We ran r2SCAN+rVV10 on Ba,Mo-codoped polar orthorhombic HfO$_{2}$ (Pca2₁) with 3.12% Ba and 3.12% Mo on the cation sites (stress-free, one quasi-random Hf30BaMoO64 cell, uniform polarization reversal through the tetragonal structure) and found that its V$_{TS}$ per cation is 34.05 Å^3 and its calculated band-gap energy (at the transition state) is 2.38 eV. We ran one-shot HSE06 on r2SCAN+rVV10 orbitals and geometries on a free-standing (011) film of 6 cation layers cut from polar orthorhombic (Pca21) ZrO2 (polar axis c, bare) (remark: not checked against measurements; it may have no barrier to the lower form; only metastable; the k-mesh can miss a band edge) and found that its χ (bulk CBM, P⁺ surface) is 1.09 eV and its electron affinity from the bulk CBM at the negative polar surface is 2.16 eV. We ran rev-vdW-DF2 on atomic H on the (0001) facet of Ru precovered with 1.9 N,N′-dimethylacetamidinate ligands per square nanometre (1.59 nm² cell, Me-amd: N,N'-dimethylacetamidinate) and found that its shortest H–Ru bond length between adsorbate and surface is 1.91 Å. We ran DFT (r2SCAN) on $\mathrm{Na_{Al}}$ in luzonite Ga$_{0.75}$Al$_{0.25}$As (an ordered alloy) and found that its nearest-neighbour distance d$_{NN}$ of Na (neighbour: As), charge 0 is 2.71 Å, its Δr(Na) from the lattice site, q = 0 is 0.46 Å, its nearest-neighbour distance d$_{NN}$ of Na (neighbour: As), charge -1 is 2.65 Å, its Δr(Na) from the lattice site, q = -1 is 0.38 Å, its nearest-neighbour distance d$_{NN}$ of Na (neighbour: As), charge -2 is 2.60 Å and its Δr(Na) from the lattice site, q = -2 is 0.02 Å.